Simulation summary

Q: What does r2SCAN ΔSCF on r2SCAN+rVV10 geometries give for an F atom (in CF; bonded to C) of reacted CF2 (split into CF (on W) and F (on W)) on pristine tungsten (110) substrate (areal coverage of 0.88 per square nanometer) (remark: not checked against measurements; other products may be lower)?
A: The BE(F 1s) + Φ(adsorbate-free surface) − BE(F 1s, F bonded to C in CF2 gas) is -5.47 eV, the F 1s BE shift, initial-state part (adsorbate-free surface WF added, reference: F bonded to C in gas-phase CF2) is -1.62 eV and the electronic relaxation part of the work-function-corrected fluorine 1s XPS shift vs. F attached to C in CF2 vapour (Φ of the adsorbate-free surface added) is -3.85 eV.

Q: What does PBEsol ΔSCF on r2SCAN+rVV10 geometries give for an F atom (bonded to W, and to 2 Hf of the surface; one of 2 alike) of intact adsorbed WF6 on bare monoclinic HfO2(001) (coverage 0.95 per nm²) (remark: not checked against measurements; the surface is metastable, as it has a lower form; at best metastable, as a reacted form is lower; a bond of the surface opens)?
A: The F 1s BE shift (reference: F attached to W in WF6 vapor) is -1.46 eV.

Task: estimate the PBEsol ΔSCF on r2SCAN+rVV10 geometries result for an F atom (bonded to C; one of 2 alike) of intact adsorbed CF2 on pristine copper (111) substrate (areal coverage of 1.14 per square nanometer) (remark: not checked against measurements).
Answer: BE(F 1s) + Φ(adsorbate-free surface) − BE(F 1s, F bonded to C in CF2 gas) -4.65 eV

Q: What does PBEsol ΔSCF on r2SCAN+rVV10 geometries give for an F atom (in F3Si; bonded to Si; one of 3 alike) of reacted SiF4 (split into F3Si (on O) and F (on In)) on clean bixbyite In2O3(111) surface (areal coverage of 0.56 per square nanometer) (remark: not checked against measurements; other products may be lower)?
A: The F 1s BE shift (reference: F attached to Si in SiF4 vapor) is -2.40 eV.

Task: estimate the PBEsol ΔSCF on r2SCAN+rVV10 geometries result for an F atom (bonded to C; F-C 1.33 Å; one of 3 alike) of intact adsorbed hexafluoroacetylacetone (enol) on bare (010) face of beta-Ga2O3 (areal coverage of 0.73 per square nanometer) (remark: not checked against measurements; the surface is metastable, as it has a lower form; at best metastable, as a reacted form is lower; a bond of the surface opens).
Answer: core-level F 1s binding-energy shift (relative to F bonded to C in gaseous Hhfac, F-C 1.35 Å) -0.65 eV

Q: What does r2SCAN ΔSCF on r2SCAN+rVV10 geometries give for an F atom (in ClF, which has no bond to the surface; bonded to Cl; accepting an H bond from O) of reacted ClF3 (split into ClF (with no bond to the surface) and 2 × F (on Ge)) on Ge(100)(2×1) with 0.5 ML OH and 0.5 ML H paired on each dimer, with OH confined to one side of the row (areal coverage of 0.78 per square nanometer) (remark: not checked against measurements; other products may be lower; less sure, as electrons probably drifted into a level that the hole pulls down; a charge-transfer final state, so the main line may lie higher)?
A: The core-level F 1s binding-energy shift relative to F bonded to Cl in gaseous ClF3, a mean over 3 such atoms is -3.62 eV and the final-state effect on the F 1s BE shift, referenced to F bonded to Cl in the gas-phase ClF3 molecule (average of 3 such atoms) is -3.23 eV.

Q: What does r2SCAN ΔSCF on r2SCAN+rVV10 geometries give for an F atom (in F5W; bonded to W; accepting an H bond from N) of reacted WF6 (split into F5H2NW (with NH2 from the slab, on N) and F (on Al)) on AlN(10-10) with 1 ML of NH2 on Al and 1 ML of H on N (1 ML = one per top-layer atom of that element) (areal coverage of 1.08 per square nanometer) (remark: not checked against measurements; other products may be lower)?
A: The F 1s BE shift (reference: F attached to W in WF6 vapor) is -3.66 eV, the F 1s CLS in the initial-state approximation, relative to F bonded to W in isolated WF6 molecules is -2.23 eV and the electronic relaxation part of the fluorine 1s XPS shift, referenced to F attached to W in WF6 vapour is -1.43 eV.

Task: estimate the PBEsol ΔSCF on r2SCAN geometries result for the gallium-fluorine pair (Ga_Mg–F_O) in rocksalt MgO (charge 0, atom: F with 5 Mg at 1.86 to 2.22 Å, part of the defect) (remark: such values missed their lab check, which had only other elements).
Answer: ΔEB(F 1s) relative to F_O (q = +1) -1.63 eV

Task: estimate the PBEsol ΔSCF on r2SCAN+rVV10 geometries result for an F atom (bonded to Ti of the surface) of reacted CF2 (split into CF (on Si and Ti) and F (on Ti)) on bare, unpassivated (001) surface of the C54 polymorph of TiSi2 (areal coverage of 0.64 per square nanometer) (remark: not checked against measurements; the thin slab distorts; the surface is metastable, as it has a lower form; other products may be lower).
Answer: BE(F 1s) + Φ(adsorbate-free surface) − BE(F 1s, F bonded to C in CF2 gas) -7.85 eV

Q: What does PBEsol ΔSCF on r2SCAN+rVV10 geometries give for an F atom (bonded to Si, and to Mo of the surface) of intact adsorbed SiMe3F on bare Mo(110) (coverage 0.89 per nm²) (remark: not checked against measurements; at best metastable, as a reacted form is lower)?
A: The core-level F 1s binding-energy shift (relative to F bonded to Si in gaseous SiMe3F, after adding the adsorbate-free surface's work function) is -0.65 eV.

Q: What does HSE06 ΔSCF on r2SCAN geometries give for the zinc-fluorine pair (Zn_Al–F_O) in α-Al2O3 in No. 167 (charge -2, atom: F with 3 Al at 1.77 to 2.29 Å, 3 O at 2.16 to 2.29 Å and 1 Zn at 2.17 Å, part of the defect) (remark: such values missed their lab check, which had only other elements)?
A: The ΔEB(F 1s) relative to F_O (q = +1) is -4.53 eV.

Q: What does PBEsol ΔSCF on r2SCAN+rVV10 geometries give for an F atom (bonded to C; F-C 1.34 Å; one of 2 alike) of intact adsorbed hexafluorobutadiene on adsorbate-free CoSi2(111) cut to expose an intact Si-Co-Si sandwich layer (areal coverage of 0.91 per square nanometer) (remark: not checked against measurements; at best metastable, as a reacted form is lower)?
A: The ΔEB(F 1s) + Φ(adsorbate-free surface), relative to gaseous C4F6 F bonded to C at 1.35 Å is -2.01 eV.

Task: estimate the HSE06 ΔSCF on r2SCAN+rVV10 geometries result for an F atom (bonded to Si, and to Ga of the surface; F-Si 1.76 Å, F-surface Ga 2.04 Å) of intact adsorbed SiF4 on bare GaN(10-10) (coverage 1.01 per nm²) (remark: not checked against measurements; partly dissociated, with a bond stretched by over 18%).
Answer: F 1s BE shift (reference: F attached to Si in SiF4 vapor) -3.46 eV

Q: What does r2SCAN ΔSCF on r2SCAN+rVV10 geometries give for an F atom (bonded to La of the surface; accepting 3 H bonds from O) of reacted F2 (split into 2 × F (on La)) on hydroxylated h-La2O3(0001) with 10.0 OH nm⁻² (areal coverage of 0.83 per square nanometer) (remark: not checked against measurements; one of several forms of this termination; the surface is metastable, as it has a lower form; other products may be lower; a little less sure, as it converged slowly)?
A: The F 1s binding energy shift relative to F bonded to F in gas-phase F2 is -10.16 eV and the ΔBE_final-state(F 1s) relative to F bonded to F in F2(g) is -2.98 eV.

Task: estimate the PBEsol ΔSCF on r2SCAN+rVV10 geometries result for an F atom (bonded to 2 Zn of the surface) of reacted ClF3 (split into ClF2 (on In and O) and F (on Zn)) on pristine surface of amorphous InGaZnO4 (areal coverage of 0.86 per square nanometer) (remark: not checked against measurements; one small patch, and a learned potential made the glass; other products may be lower).
Answer: core-level F 1s binding-energy shift relative to F bonded to Cl in gaseous ClF3, a mean over 3 such atoms -3.40 eV

Q: What does RPBE ΔSCF on r2SCAN+rVV10 geometries give for an F atom (in F5W; bonded to W) of the adsorbed product of the step WF6 → WF5* + F* on bare TiN(100) (coverage 0.86 per nm²) (remark: not checked against measurements; the program warned about the relaxation's electronic state; the product may have lower forms)?
A: The BE(F 1s) + Φ(adsorbate-free surface) − BE(F 1s, F bonded to W in WF6 gas) is -6.35 eV.

Q: What does PBEsol ΔSCF on r2SCAN+rVV10 geometries give for an F atom (bonded to C; one of 3 alike) of intact adsorbed CF3COOH on clean anatase TiO2(101) surface (areal coverage of 0.86 per square nanometer) (remark: not checked against measurements)?
A: The F 1s BE shift (reference: F attached to C in CF3COOH vapor) is -0.95 eV.

Q: What does PBEsol ΔSCF on r2SCAN+rVV10 geometries give for an F atom (in F5Ta; bonded to Ta, and to Si of the surface) of reacted TaF5 (turned into ClF5Ta (with Cl from the slab, on Si)) on Si(100)-(2×1):Cl with Cl–Si–Si–Cl dimers (areal coverage of 0.85 per square nanometer) (remark: not checked against measurements; other products may be lower)?
A: The core-level F 1s binding-energy shift relative to F bonded to Ta in gaseous TaF5, a mean over 5 such atoms is -1.08 eV.

Q: What does PBEsol ΔSCF on r2SCAN+rVV10 geometries give for an F atom (bonded to C; F-C 1.31 Å; one of 2 alike) of intact adsorbed hexafluorobutadiene on bare monoclinic ZrO2(-111) (coverage 0.75 per nm²) (remark: not checked against measurements; at best metastable, as a reacted form is lower)?
A: The core-level F 1s binding-energy shift relative to F bonded to C in gaseous C4F6, F-C 1.31 Å is -1.48 eV.

Q: What does HSE06 ΔSCF on r2SCAN geometries give for the hydrogen-fluorine pair (H_i–F_O) in α-quartz GeO2 (charge 0, atom: F with 1 Ge at 1.75 Å, part of the defect) (remark: such values missed their lab check, which had only other elements)?
A: The ΔEB(F 1s) relative to F_O (q = +1) is -2.87 eV.

Q: What does PBEsol ΔSCF on r2SCAN+rVV10 geometries give for an F atom (bonded to Cl; accepting an H bond from N; one of 3 alike) of intact adsorbed ClF3 on β-Si3N4(0001) (6.0 NH2/nm², 6.0 NH/nm²) (areal coverage of 0.67 per square nanometer) (remark: not checked against measurements; at best metastable, as a reacted form is lower; less sure, as electrons probably drifted into a level that the hole pulls down)?
A: The core-level F 1s binding-energy shift relative to F bonded to Cl in gaseous ClF3, a mean over 3 such atoms is -5.10 eV.

Task: estimate the PBEsol ΔSCF on r2SCAN+rVV10 geometries result for an F atom (bonded to C; F-C 1.34 Å; one of 3 alike) of intact adsorbed hexafluoroacetylacetone (enol) on pristine ruthenium (0001) substrate (areal coverage of 0.99 per square nanometer) (remark: not checked against measurements).
Answer: core-level F 1s binding-energy shift (relative to F bonded to C in gaseous Hhfac, a mean over 3 such atoms, after adding the adsorbate-free surface's work function) -1.84 eV

Task: estimate the PBEsol ΔSCF on r2SCAN geometries result for Si on C's site next to interstitial F in 4H-SiC in P63mc (4H polytype, charge +3, on the C site with 4 Si at 1.89 Å, atom: F with 2 Si at 1.72 to 1.74 Å, part of the defect) (remark: such values missed their lab check, which had only other elements).
Answer: ΔEB(F 1s) relative to F_C (q = +1) 1.11 eV

Q: What does PBEsol ΔSCF on r2SCAN geometries give for the hydrogen-fluorine pair (H_i–F_O) in romarchite (SnO) (charge +2, atom: F with 4 Sn at 2.26 to 2.48 Å and 4 O at 2.51 to 2.72 Å, part of the defect) (remark: such values missed their lab check, which had only other elements)?
A: The ΔEB(F 1s) relative to F_O (q = +1) is -0.09 eV.

Task: estimate the PBEsol ΔSCF on r2SCAN+rVV10 geometries result for an F atom (in C4F6; bonded to C; F-C 1.31 Å; one of 3 alike) of reacted hexafluorobutadiene (turned into C5H3F6 (with CH3 from the slab, on Si)) on CH3-functionalized α-cristobalite SiO2(101) with 4.9 Si–CH3 sites/nm² (areal coverage of 0.61 per square nanometer) (remark: not checked against measurements; other products may be lower).
Answer: core-level F 1s binding-energy shift relative to F bonded to C in gaseous C4F6, a mean over 6 such atoms -1.10 eV